Calculated properties

amorphous In-Ga mixed oxide with a molar In-to-Ga ratio of 1:1, O atom (neighbours In at 2.07 Å (which has 6 O), In at 2.16 Å (6 O), In at 2.19 Å (5 O), In at 2.21 Å (5 O)), sample 7, generated by quenching, no defect introduced / HSE06 ΔSCF on r2SCAN geometries (remark: not checked against measurements; a learned potential made the glass) / O 1s chemical shift in binding energy, referenced to the average of all O sites in the defect-free film 0.20 eV